| formula | symmetry | theory | bulk elastic modulus [GPa] |
|---|---|---|---|
| rhombohedral CdMnSe2 | R3m, #160 | DFT-PBE | 47 |